When Zn-substituted AlAs (F-43m, 1.56% Zn occupancy on the Al site, 3.4×10²⁰ cm⁻³) (neutral dopants on a regular lattice, r2SCAN cell of the dopant-free crystal) is calculated with DFT (r2SCAN) (remark: not checked against measurements), the SOC correction to EV − EF in a rigid-band model of the pristine host at equal hole density is 0.065 eV.
We ran DFT (r2SCAN) on MgZnO2 (Pmc21) with Ga on 3.12% of the Zn sites (6.6×10²⁰ cm⁻³) (ordered alloy, periodic array of neutral dopants, at the undoped r2SCAN lattice) (remark: not checked against measurements) and found that its spin-orbit correction to the Fermi energy measured from the conduction band minimum of the undoped host with rigid bands at the same electron density is 0.000 eV.
When diamond (Fd-3m structure) in which boron substitutes for 0.781% of the carbon atoms (1.4×10²¹ impurities per cubic centimeter) (neutral dopants on a regular lattice, r2SCAN cell of the dopant-free crystal) is calculated with DFT (r2SCAN) (remark: not checked against measurements), the SOC correction to EV − EF in a rigid-band model of the pristine host at equal hole density is 0.004 eV.
We ran DFT (r2SCAN) on Zn₂SnO₄ (P₄₁₂₂) with 3.12% of the O sites occupied by Cl (1.5×10²¹ cm⁻³) (periodic array of neutral dopants, site beside 3 Zn and 1 Sn, at the undoped r2SCAN lattice, site symmetry 1) (remark: not checked against measurements) and found that its spin-orbit correction to the Fermi energy measured from the conduction band minimum of the undoped host with rigid bands at the same electron density is 0.000 eV.
When O-doped cubic BN (F-43m) with 1.56% of the N sites substituted (1.3×10²¹ cm⁻³) (neutral dopants on a regular lattice, r2SCAN cell of the dopant-free crystal) is calculated with DFT (r2SCAN) (remark: not checked against measurements), the spin-orbit correction to the Fermi energy measured from the conduction band minimum of the undoped host with rigid bands at the same electron density is 0.000 eV.
We ran DFT (r2SCAN) on GaAlAs2 (P-4m2) with Si on 1.56% of the As sites (3.4×10²⁰ cm⁻³) (ordered alloy, periodic array of neutral dopants, at the undoped r2SCAN lattice) (remark: not checked against measurements) and found that its SOC correction to EV − EF in a rigid-band model of the pristine host at equal hole density is 0.074 eV.
When Al-substituted ZnTe (F-43m, 3.12% Al occupancy on the Zn site, 5.6×10²⁰ cm⁻³) (ordered array of charge-neutral dopants, undoped lattice constants from r2SCAN+rVV10) is calculated with DFT (r2SCAN) (remark: not checked against measurements), the spin-orbit correction to the Fermi energy measured from the conduction band minimum of the undoped host with rigid bands at the same electron density is -0.003 eV.
When S-substituted InSb (F-43m, 1.56% S occupancy on the Sb site, 2.3×10²⁰ cm⁻³) (ordered array of charge-neutral dopants, undoped lattice constants from r2SCAN+rVV10) is calculated with DFT (r2SCAN) (remark: not checked against measurements), the spin-orbit correction to the Fermi energy measured from the conduction band minimum of the undoped host with rigid bands at the same electron density is -0.123 eV.